Pt2SSe3 (Cm) by DFT-LDA => V/N 19.1 A^3/atom
TiVSi₄ (F222) by MACE-MPA-0 (machine-learned potential) => V/N 13.2 A^3/atom